Simulation summary

HSE06 ΔSCF on r2SCAN geometries gives a Zn atom (neighbours O at 2.01, 2.01 and 2.02 Å; H at 1.75 Å; nearest metal Ga at 2.86 Å; 1.75 Å from the defect) at an O vacancy holding two H (charge 0; as two H on metals; the missing O was bonded to 1 Ga and 3 Zn; nearest metals Ga at 1.6 Å, Zn at 2.1 Å, Zn at 2.2 Å, Zn at 2.7 Å and Zn at 3.4 Å) in a-In–Ga–Zn–O with cation ratio In:Ga:Zn = 1:3:6 (remark: not checked against measurements; a learned potential made the glass) a Zn 2p core-level shift (CLS) from the mean Zn binding energy in the pristine film of 0.55 eV.
PBEsol ΔSCF on r2SCAN geometries gives antisite selenium on the zinc sublattice in zinc-blende ZnSe in F-43m, No. 216 (charge +2, atom: Zn with 4 Se at 2.43 to 2.55 Å, 4.1 Å from the defect) (remark: such values missed their lab check, which had only other elements) a Zn 2p core-level shift relative to the perfect crystal of 0.67 eV.
LAK ΔSCF on r2SCAN geometries gives a Zn atom (neighbours O at 2.03, 2.09, 2.10 and 2.15 Å; H at 1.76 Å; nearest metal Zn at 2.79 Å; 1.76 Å from the defect) at interstitial H (charge -1; as H on metal; nearest metals Zn at 1.8 Å, In at 2.0 Å, In at 3.3 Å, In at 3.3 Å and In at 3.4 Å) in amorphous oxide of In and Zn in the atomic ratio 5:1 (remark: not checked against measurements; a learned potential made the glass; usually not the lowest form at this charge; without the cell's charged background, about 0.2 eV higher per unit of positive charge) a Zn 2p core-level shift (CLS) from the mean Zn binding energy in the pristine film of -0.06 eV.
r2SCAN ΔSCF predicts that a Zn atom (neighbours O at 1.93, 1.94 and 1.97 Å; H at 1.63 Å; nearest metal Zn at 3.06 Å; 1.63 Å from the defect) at interstitial H (charge -1; as H on metal; nearest metals Zn at 1.6 Å, In at 1.9 Å, Ga at 3.4 Å, Zn at 3.5 Å and Zn at 3.5 Å) in amorphous In-Ga-Zn oxide (In:Ga:Zn = 2:1:2) (remark: not checked against measurements; a learned potential made the glass; usually not the lowest form at this charge; without the cell's charged background, about 0.2 eV higher per unit of positive charge) has a Zn 2p core-level shift (CLS) from the mean Zn binding energy in the pristine film of 0.27 eV.
LAK ΔSCF on r2SCAN geometries gives a Zn atom (neighbours O at 1.87, 1.95 and 2.12 Å; H at 1.71 Å; nearest metal In at 2.88 Å; 1.71 Å from the defect) at an O vacancy holding one H (charge +1; as H on metal; the missing O was bonded to 2 In and 2 Zn; nearest metals Zn at 1.9 Å, In at 2.1 Å, In at 2.2 Å, Zn at 2.3 Å and Zn at 3.0 Å) in amorphous In-Zn oxide (In:Zn = 1:1) (remark: not checked against measurements; a learned potential made the glass; without the cell's charged background, about 0.2 eV higher per unit of positive charge) a Zn 2p core-level shift (CLS) from the mean Zn binding energy in the pristine film of 0.37 eV.
r2SCAN ΔSCF predicts that a Zn atom (neighbours O at 1.92, 2.00 and 2.12 Å; H at 1.63 Å; nearest metal Ga at 2.93 Å; 1.64 Å from the defect) at an O vacancy with one H 3.8 Å away (charge -1; as H on metal; the missing O was bonded to 1 In, 1 Ga and 2 Zn; the metals nearest to the vacant site are Zn at 1.6 Å, In at 1.6 Å, Zn at 2.1 Å, Zn at 2.4 Å and Ga at 2.9 Å) in a-In–Ga–Zn–O with cation ratio In:Ga:Zn = 1:1:4 (remark: not checked against measurements; a learned potential made the glass; it may ionize in a larger cell; metals trap two of the electrons, and in HSE06 such forms are almost never as stable as charge +1; without the cell's charged background, about 0.2 eV higher per unit of positive charge) has a Zn 2p core-level shift (CLS) from the mean Zn binding energy in the pristine film of 0.61 eV.
PBEsol ΔSCF on r2SCAN geometries gives zinc at the gallium position neighboring fluorine at the nitrogen position in wurtzite GaN (charge -1, atom: Zn with 3 N at 1.96 to 1.99 Å and 1 F at 2.08 Å, part of the defect) (remark: such values missed their lab check, which had only other elements) a Zn 2p core-level binding energy shift relative to substitutional Zn on the Ga site in charge state -1 of 0.55 eV.
HSE06 ΔSCF on r2SCAN geometries predicts that a Zn atom (with a share of the trapped electrons; neighbours O at 1.94, 1.95 and 2.07 Å; nearest metal Zn at 2.42 Å; 4.34 Å from the defect) at interstitial H (charge -1; as a hydroxyl; nearest metals Zn at 2.4 Å, Zn at 2.4 Å, In at 2.6 Å, Zn at 2.7 Å and In at 2.9 Å) in amorphous In-Zn oxide (In:Zn = 1:5) (remark: not checked against measurements; a learned potential made the glass; it may ionize in a larger cell; metals trap two of the electrons, and in HSE06 such forms are almost never as stable as charge +1; without the cell's charged background, about 0.2 eV higher per unit of positive charge) has a Zn 2p core-level shift (CLS) from the mean Zn binding energy in the pristine film of -0.01 eV.
r2SCAN ΔSCF gives a Zn atom (neighbours O at 1.88, 1.90 and 2.13 Å; H at 1.63 Å; nearest metal Zn at 2.78 Å; 1.63 Å from the defect) at an O vacancy holding one H (charge -1; as H on metal; the missing O was bonded to 1 In and 2 Zn; nearest metals Zn at 1.9 Å, Zn at 2.0 Å, In at 2.4 Å, In at 2.7 Å and Zn at 2.8 Å) in a-In–Ga–Zn–O with cation ratio In:Ga:Zn = 5:1:6 (remark: not checked against measurements; a learned potential made the glass; metals trap two of the electrons, and in HSE06 such forms are almost never as stable as charge +1; without the cell's charged background, about 0.2 eV higher per unit of positive charge) a Zn 2p core-level shift (CLS) from the mean Zn binding energy in the pristine film of 0.36 eV.
LAK ΔSCF on r2SCAN geometries gives a Zn atom (neighbours O at 1.91, 1.93, 1.99 and 2.05 Å; nearest metal Zn at 2.97 Å; 2.57 Å from the defect) at interstitial H (charge +1; as a hydroxyl; nearest metals Ga at 2.4 Å, Ga at 2.6 Å, Zn at 2.6 Å, Ga at 2.6 Å and Zn at 3.2 Å) in amorphous oxide of Ga and Zn in the atomic ratio 2:1 (remark: not checked against measurements; a learned potential made the glass; without the cell's charged background, about 0.2 eV higher per unit of positive charge) a Zn 2p core-level shift (CLS) from the mean Zn binding energy in the pristine film of -0.20 eV.
LAK ΔSCF on r2SCAN geometries gives a Zn atom (with a share of the trapped electrons; neighbours O at 1.92 and 1.94 Å; nearest metal Zn at 2.39 Å; 1.74 Å from the defect) at an O vacancy with one H 3.9 Å away (charge -1; as H on metal; the missing O was bonded to 1 In and 3 Zn; the metals nearest to the vacant site are Zn at 1.5 Å, Zn at 1.7 Å, Zn at 1.8 Å, Zn at 2.6 Å and Zn at 2.9 Å) in amorphous oxide of In and Zn in the atomic ratio 1:3 (remark: not checked against measurements; a learned potential made the glass; metals trap two of the electrons, and in HSE06 such forms are almost never as stable as charge +1; without the cell's charged background, about 0.2 eV higher per unit of positive charge) a Zn 2p core-level shift (CLS) from the mean Zn binding energy in the pristine film of 0.48 eV.
HSE06 ΔSCF on r2SCAN geometries gives a Zn atom (neighbours O at 1.91, 2.01 and 2.05 Å; H at 1.64 Å; nearest metal Ga at 3.00 Å; 1.64 Å from the defect) at an O vacancy with one H 2.1 Å away (charge -1; as H on metal; the missing O was bonded to 1 In, 1 Ga and 1 Zn; the metals nearest to the vacant site are Zn at 1.5 Å, Ga at 1.6 Å, In at 2.4 Å, Ga at 3.1 Å and Zn at 3.3 Å) in amorphous In-Ga-Zn oxide (In:Ga:Zn = 1:3:2) (remark: not checked against measurements; a learned potential made the glass; the structure isn't a minimum in HSE06; metals trap two of the electrons, and in HSE06 such forms are almost never as stable as charge +1; without the cell's charged background, about 0.2 eV higher per unit of positive charge) a Zn 2p core-level shift (CLS) from the mean Zn binding energy in the pristine film of -0.32 eV.
r2SCAN ΔSCF gives a Zn atom (neighbours O at 1.94, 1.98 and 2.02 Å; H at 1.60 Å; nearest metal Zn at 2.65 Å; 1.6 Å from the defect) at an O vacancy holding one H (charge -1; as H on metal; the missing O was bonded to 1 Ga and 2 Zn; nearest metals Zn at 1.3 Å, Zn at 2.0 Å, Ga at 2.7 Å, Ga at 3.2 Å and Ga at 3.4 Å) in amorphous oxide of Ga and Zn in the atomic ratio 1:2 (remark: not checked against measurements; a learned potential made the glass; metals trap two of the electrons, and in HSE06 such forms are almost never as stable as charge +1; without the cell's charged background, about 0.2 eV higher per unit of positive charge) a Zn 2p core-level shift (CLS) from the mean Zn binding energy in the pristine film of 0.13 eV.
r2SCAN ΔSCF on HSE06 geometries predicts that a Zn atom (bonded to 3 O at 1.99 to 2.06 Å and 1 N at 2.00 Å; bonded to the added N; 7.0 Å into the amorphous InGaZn4O7 from the interface) at N on O's site with added H (charge 0; 6.8 Å into the amorphous InGaZn4O7 from the interface) in a stack of amorphous HfO2 on amorphous InGaZn4O7 (remark: atoms' shifts narrowly missed their lab check; one small model of the interface) has a core-level shift (CLS) of Zn 2p from its mean binding energy inside the pristine (defect-free) amorphous InGaZn4O7 of -0.10 eV.
HSE06 ΔSCF gives a Zn atom (bonded to 4 O at 1.93 to 2.15 Å; 3.7 Å from the defect's centre; 1.1 Å into the amorphous InGaZnO4 from the interface) at an O vacancy with added H (charge +3; 2.4 Å into the amorphous InGaZnO4 from the interface) in a stack of bilayer model 2 of a-SiO2 on top of a-InGaZnO4 (remark: atoms' shifts narrowly missed their lab check; one small model of the interface; includes a wider rearrangement of the stack; an unsure alignment; atoms move off their sites; the passivant doesn't stay bonded at the defect) a core-level shift (CLS) of Zn 2p from its mean binding energy inside the pristine (defect-free) amorphous InGaZnO4 of 0.53 eV.
r2SCAN ΔSCF predicts that zinc at the aluminum position neighboring yttrium at the aluminum position in alpha-Al2O3 (charge -1, atom: Zn with 6 O at 1.91 to 2.24 Å, part of the defect) (remark: such values missed their lab check, which had only other elements) has a Zn 2p core-level binding energy shift relative to substitutional Zn on the Al site in charge state -1 of 0.13 eV, an initial-state component of the Zn 2p XPS chemical shift, referenced to zinc substituting for aluminum in the -1 charge state of 0.21 eV and a final-state contribution to the Zn 2p core-level shift relative to Zn on the Al site in charge state -1 of -0.08 eV.
r2SCAN ΔSCF gives a Zn atom (neighbours O at 1.92, 1.92, 1.97 and 1.99 Å; nearest metal Ga at 3.10 Å; 3.15 Å from the defect) at interstitial H (charge +1; as a hydroxyl; nearest metals Ga at 2.3 Å, In at 2.8 Å, Ga at 3.0 Å, Zn at 3.1 Å and Ga at 3.2 Å) in amorphous In-Ga-Zn oxide (In:Ga:Zn = 1:4:1) (remark: not checked against measurements; a learned potential made the glass; includes a lasting rearrangement of the glass; without the cell's charged background, about 0.2 eV higher per unit of positive charge) a Zn 2p core-level shift (CLS) from the mean Zn binding energy in the pristine film of -0.27 eV.
HSE06 ΔSCF on r2SCAN geometries gives a Zn atom (neighbours O at 1.80, 1.84 and 2.06 Å; nearest metal Ga at 2.75 Å; 2.06 Å from the defect) at an O vacancy (charge +2; the missing O was bonded to 1 Ga and 3 Zn; nearest metals Ga at 2.0 Å, Zn at 2.1 Å, Zn at 2.6 Å, Zn at 2.7 Å and Ga at 3.2 Å) in amorphous oxide of Ga and Zn in the atomic ratio 1:5 (remark: not checked against measurements; a learned potential made the glass; without the cell's charged background, about 0.2 eV higher per unit of positive charge) a Zn 2p core-level shift (CLS) from the mean Zn binding energy in the pristine film of 1.61 eV.
LAK ΔSCF on r2SCAN geometries predicts that a Zn atom (neighbours O at 1.83, 1.92 and 1.93 Å; nearest metal Zn at 2.78 Å; 2.28 Å from the defect) at an O vacancy (charge +2; the missing O was bonded to 1 In and 3 Zn; nearest metals Zn at 2.3 Å, In at 2.4 Å, Zn at 2.8 Å, Zn at 2.9 Å and Zn at 3.0 Å) in amorphous oxide of In and Zn in the atomic ratio 1:2 (remark: not checked against measurements; a learned potential made the glass; without the cell's charged background, about 0.2 eV higher per unit of positive charge) has a Zn 2p core-level shift (CLS) from the mean Zn binding energy in the pristine film of 0.87 eV.
r2SCAN ΔSCF predicts that the nearest metal to an H on metal at interstitial H (charge -1) in amorphous In-Ga-Zn oxide (In:Ga:Zn = 4:2:3) (remark: not checked against measurements; a learned potential made the glass; without the cell's charged background, about 0.2 eV higher per unit of positive charge; some sites include a lasting rearrangement of the glass; most sites probably have a lower form) has a lowest Zn 2p binding energy shift among 8 Zn sites with respect to the Zn average in the defect-free film of -0.35 eV, a ΔBE(Zn 2p) relative to the Zn mean in the defect-free film (max of 8 Zn sites) of 0.15 eV and an average Zn 2p BE shift for the 5 sites with 3 O and 1 H nearest neighbors (vs. the Zn mean in the defect-free film) of 0.09 eV.
r2SCAN ΔSCF gives a Zn atom (neighbours O at 2.02, 2.02 and 2.08 Å; H at 1.58 Å; nearest metal Ga at 2.84 Å; 1.58 Å from the defect) at interstitial H (charge -1; as H on metal; nearest metals Zn at 1.6 Å, Zn at 1.8 Å, Ga at 3.1 Å, Ga at 3.2 Å and Zn at 3.3 Å) in amorphous Ga-Zn oxide (Ga:Zn = 1:1) (remark: not checked against measurements; a learned potential made the glass; usually not the lowest form at this charge; without the cell's charged background, about 0.2 eV higher per unit of positive charge) a Zn 2p core-level shift (CLS) from the mean Zn binding energy in the pristine film of 0.54 eV.
LAK ΔSCF on r2SCAN geometries predicts that a Zn atom (neighbours O at 1.84, 1.88 and 1.92 Å; nearest metal Zn at 2.71 Å; 2.68 Å from the defect) at an O vacancy (charge +2; the missing O was bonded to 1 In and 3 Zn; nearest metals Zn at 1.8 Å, Zn at 2.0 Å, In at 2.7 Å, Zn at 2.7 Å and In at 3.3 Å) in amorphous oxide of In and Zn in the atomic ratio 2:1 (remark: not checked against measurements; a learned potential made the glass; without the cell's charged background, about 0.2 eV higher per unit of positive charge) has a Zn 2p core-level shift (CLS) from the mean Zn binding energy in the pristine film of 0.42 eV.
HSE06 ΔSCF on r2SCAN geometries predicts that a Zn atom (neighbours O at 2.02, 2.06, 2.08 and 2.18 Å; H at 1.69 Å; nearest metal In at 3.21 Å; 1.69 Å from the defect) at an O vacancy holding one H (charge -1; as H on metal; the missing O was bonded to 1 In, 1 Ga and 1 Zn; nearest metals In at 1.8 Å, Zn at 2.1 Å, Ga at 2.3 Å, In at 3.2 Å and In at 3.3 Å) in a-In–Ga–Zn–O with cation ratio In:Ga:Zn = 2:3:1 (remark: not checked against measurements; a learned potential made the glass; it may ionize in a larger cell; metals trap two of the electrons, and in HSE06 such forms are almost never as stable as charge +1; includes a lasting rearrangement of the glass; without the cell's charged background, about 0.2 eV higher per unit of positive charge) has a Zn 2p core-level shift (CLS) from the mean Zn binding energy in the pristine film of -0.53 eV.
r2SCAN ΔSCF predicts that a sulfur monovacancy neighboring silver at the zinc position in zinc-blende ZnS in F-43m, No. 216 (charge +1, atom: Zn with 3 S at 2.24 to 2.26 Å, 2.9 Å from the defect) (remark: such values missed their lab check, which had only other elements) has a Zn 2p core-level shift relative to the perfect crystal of 1.07 eV, an initial-state component of the zinc 2p XPS chemical shift, referenced to the defect-free host of 1.05 eV and a final-state contribution to the Zn 2p core-level shift relative to the perfect crystal of 0.02 eV.
HSE06 ΔSCF on r2SCAN geometries predicts that Zn on Ga's site next to interstitial Li in zinc-blende GaAs in F-43m (charge 0, atom: Zn with 4 As at 2.43 to 2.50 Å and 1 Li at 2.79 Å, part of the defect) (remark: such values missed their lab check, which had only other elements; one k-point can split like atoms by about 0.3 eV) has a Zn 2p core-level binding energy shift relative to substitutional Zn on the Ga site in charge state -1 of 0.37 eV.
LAK ΔSCF on r2SCAN geometries gives a Zn atom (neighbours O at 1.88, 1.89 and 1.95 Å; nearest metal In at 2.95 Å; 2.12 Å from the defect) at an O vacancy (charge +2; the missing O was bonded to 1 Ga and 3 Zn; nearest metals Zn at 2.1 Å, Zn at 2.3 Å, Ga at 2.9 Å, Zn at 2.9 Å and Zn at 3.4 Å) in a-In–Ga–Zn–O with cation ratio In:Ga:Zn = 1:1:2 (remark: not checked against measurements; a learned potential made the glass; without the cell's charged background, about 0.2 eV higher per unit of positive charge) a Zn 2p core-level shift (CLS) from the mean Zn binding energy in the pristine film of 0.62 eV.
r2SCAN ΔSCF gives the metal atom (of those within 4 Å) whose 1s level changes most at an O vacancy (charge +2) in amorphous form of InGaZnO4 (remark: not checked against measurements; a learned potential made the glass; without the cell's charged background, about 0.2 eV higher per unit of positive charge; some sites include a lasting rearrangement of the glass) an average Zn 2p chemical shift for zinc bonded to 4 O (23 sites, relative to the mean zinc binding energy in the defect-free film) of 0.35 eV.
LAK ΔSCF on r2SCAN geometries gives a Zn atom (neighbours O at 1.94, 2.05, 2.16 and 2.19 Å; H at 1.66 Å; nearest metal In at 3.09 Å; 1.66 Å from the defect) at an O vacancy holding one H (charge -1; as H on metal; the missing O was bonded to 1 In, 1 Ga and 1 Zn; nearest metals Ga at 1.5 Å, In at 1.8 Å, Zn at 2.1 Å, In at 3.6 Å and In at 3.6 Å) in a-In–Ga–Zn–O with cation ratio In:Ga:Zn = 2:1:1 (remark: not checked against measurements; a learned potential made the glass; it may ionize in a larger cell; metals trap two of the electrons, and in HSE06 such forms are almost never as stable as charge +1; without the cell's charged background, about 0.2 eV higher per unit of positive charge) a Zn 2p core-level shift (CLS) from the mean Zn binding energy in the pristine film of -0.18 eV.
LAK ΔSCF on r2SCAN geometries gives a Zn atom (neighbours O at 1.92, 1.95, 2.03, 2.05 and 2.37 Å; nearest metal Ga at 2.88 Å) in amorphous In-Ga-Zn oxide (In:Ga:Zn = 3:2:1) (defect-free, quenched sample 8) (remark: not checked against measurements; a learned potential made the glass) a Zn 2p core-level shift (CLS) from the mean Zn binding energy in the pristine film of -0.13 eV.
r2SCAN ΔSCF gives a Zn atom (neighbours O at 1.94, 1.94 and 1.98 Å; H at 1.62 Å; nearest metal Zn at 2.85 Å; 1.62 Å from the defect) at an O vacancy holding one H (charge -1; as H on metal; the missing O was bonded to 2 In and 2 Zn; nearest metals In at 1.7 Å, In at 2.0 Å, Zn at 2.3 Å, Zn at 2.9 Å and Ga at 3.6 Å) in amorphous In-Ga-Zn oxide (In:Ga:Zn = 5:1:3) (remark: not checked against measurements; a learned potential made the glass; it may ionize in a larger cell; metals trap two of the electrons, and in HSE06 such forms are almost never as stable as charge +1; without the cell's charged background, about 0.2 eV higher per unit of positive charge) a Zn 2p core-level shift (CLS) from the mean Zn binding energy in the pristine film of 0.15 eV.
HSE06 ΔSCF on r2SCAN geometries predicts that a Zn atom (neighbours O at 1.99, 1.99, 2.01 and 2.48 Å; H at 1.71 Å; nearest metal Ga at 2.82 Å; 1.71 Å from the defect) at interstitial H (charge -1; as H on metal; nearest metals Zn at 1.7 Å, Ga at 1.7 Å, Zn at 2.5 Å, Ga at 2.9 Å and Ga at 3.1 Å) in amorphous Ga-Zn oxide (Ga:Zn = 5:1) (remark: not checked against measurements; a learned potential made the glass; usually not the lowest form at this charge; without the cell's charged background, about 0.2 eV higher per unit of positive charge) has a Zn 2p core-level shift (CLS) from the mean Zn binding energy in the pristine film of -0.24 eV.
LAK ΔSCF on r2SCAN geometries gives a Zn atom (neighbours O at 1.94, 1.94, 2.00 and 2.11 Å; nearest metal In at 2.97 Å) in a-In–Ga–Zn–O with cation ratio In:Ga:Zn = 4:1:1 (defect-free, melt-quenched sample 6) (remark: not checked against measurements; a learned potential made the glass) a Zn 2p core-level shift (CLS) from the mean Zn binding energy in the pristine film of 0.13 eV.